{"compound": "SiO2 on Si0.75Ge0.25(001) strained to Si", "system": "Si dangling bond (backed by two Si and one Ge, a model of the Pb1 centre) near the interface, 1.0 Å into the Si0.75Ge0.25 from interface 1, total charge +1, reaction: Si-F → bare Si + F in a nearby bond", "method": "HISS", "remark": "one path at one site in one model; the bonds that change differ from those named; the products have a lower arrangement; not checked against measurements", "activation energy for the reverse reaction, Ea,r [eV]": 0.08}